{"compound": "Mg2Ir3Si (10-12)", "space_group": "No. 194", "method": "r2SCAN", "vacuum work function [eV]": 4.17}